DFT results

rhombohedral As6 Ga1 In6 Sb1 in R3m, +3.6% biaxial strain parallel to (0001), zero out-of-plane strain by hybrid DFT (HSE06) → calculated band-gap energy 0.00 eV
tetragonal Cd1 Li2 Mg1 Sb2 in P$\bar{4}$m2 by hybrid DFT (HSE06) → calculated band-gap energy 1.58 eV
triclinic As4 B2 Ga1 In1 in P1 by hybrid DFT (HSE06) → calculated band-gap energy 0.87 eV
monoclinic Br1 Ga1 N1 in C2/m by r2SCAN0 → calculated band-gap energy 4.19 eV